PBEsol predicts that v_Nb^{0} in monoclinic Nb2W5Mo5 [C2/m] (36-atom supercell, referenced to the pure elements) has a formation enthalpy of 3.93 eV.
PBEsol predicts that a neutral Ar interstitial in BaH2O7Br2 [C2/c] (24-atom cell, from the pure elements) has a formation enthalpy of 1.02 eV.
PET-OMat-S (machine-learned potential) gives v_Li^{0} in rhombohedral LiTl2TiCl6 [R-3] (40-atom supercell, referenced to the pure elements) a formation enthalpy of 1.60 eV.
r2SCAN gives v_Si^{0} in tetragonal Pt4GeSi [P4/mmm] (24-atom supercell, referenced to the pure elements) a formation enthalpy of 3.12 eV.
HSE06 gives Te_Se^{0} (site 1 of 3) in trigonal Cd4Hg2Se3Te3 [P3m1] (36-atom supercell, referenced to the pure elements) (remark: doubtful: it includes the strain energy of another functional's geometry) a formation enthalpy of 0.23 eV.
TM predicts that a neutral Nb vacancy in TiNbCo4Al2 [P-4m2] (32-atom cell, from the pure elements) (remark: doubtful: it includes the strain energy of another functional's geometry) has a formation enthalpy of 1.60 eV.
PBEsol predicts that v_Te^{0} (next to 3 In) in a sheet of InSbSeTe2 (35-atom supercell, referenced to the pure elements) (remark: doubtful: the k-mesh, or the interpolation on it, may be too coarse) has a formation enthalpy of 0.88 eV.
PBEsol predicts that a neutral Y-on-Ga antisite in LaYGa2 [P4/mmm] (32-atom cell, from the pure elements) has a formation enthalpy of 1.80 eV.
MS-B86bl predicts that a neutral Nb vacancy in NbVGe2Sb2 [P4mm] (24-atom cell, from the pure elements) (remark: doubtful: it includes the strain energy of another functional's geometry) has a formation enthalpy of 2.42 eV.
HSE06 predicts that Mg_Ru^{0} in hexagonal Mg3Ru3Ga2B [P-62m] (27-atom supercell, referenced to the pure elements) (remark: doubtful: it includes the strain energy of another functional's geometry) has a formation enthalpy of 0.80 eV.
SevenNet-0 (machine-learned potential) predicts that K_i^{0} in trigonal KNiIrCl6 [P312] (27-atom supercell, referenced to the pure elements) has a formation enthalpy of -2.30 eV.
SevenNet-l3i5 (machine-learned potential) gives Ti_Cu^{0} in cubic TiCo4Cu [F-43m] (24-atom supercell, referenced to the pure elements) a formation enthalpy of -1.50 eV.
PBEsol gives v_Al^{0} (8-fold site) in tetragonal Ca2ScPt4Al3 [P-4m2] (30-atom supercell, referenced to the pure elements) a formation enthalpy of 2.15 eV.
HSE06 gives v_P^{0} in triclinic Y6GeP2Se3 [P-1] (36-atom supercell, referenced to the pure elements) (remark: doubtful: it includes the strain energy of another functional's geometry) a formation enthalpy of 4.35 eV.
SCAN+rVV10 gives In_Au^{0} in monoclinic Au4In [C2/m] (supercell of 30 atoms, under gold-rich conditions) (remark: doubtful: it includes the strain energy of another functional's geometry) a formation enthalpy of 0.30 eV.
SOGGA11 gives N_i^{0} in hexagonal HfPdZn4 [P6/mmm] (36-atom supercell, referenced to the pure elements) (remark: doubtful: it includes the strain energy of another functional's geometry) a formation enthalpy of -0.23 eV.